CoTe2 (P-3m1, No. 164) by r2SCAN+rVV10, with independent particles -> imaginary refractive index k of the film at 365 nm 2.14, film n at 365 nm 2.42
Sc2GeSe (I4_1/amd, No. 141) by r2SCAN -> E_f -1.43 eV atom⁻¹